Simulation summary

* KTlIn2TeSe3 (C2, monoclinic), temperature: 300: r2SCAN+rVV10 lattice thermal conductivity along the most conductive direction at 300 K (BTE, r2SCAN) 0.93 W/m-K, average LTC at 300 K excluding isotope scattering, from r2SCAN Boltzmann transport calculations 0.51 W/m-K, Γ_4ph/Γ_total of heat-carrying phonons at 300 K (r2SCAN, BTE) 29.0 %, mean free path above which phonons carry half of the heat at 300 K (Boltzmann transport, r²SCAN) 4.2 nm, r2SCAN phonon thermal conductivity in the a direction at 300 K from Boltzmann transport theory 0.93 W/m-K, b-axis κ_l at T = 300 K obtained by solving the BTE with the r²SCAN functional 0.27 W/m-K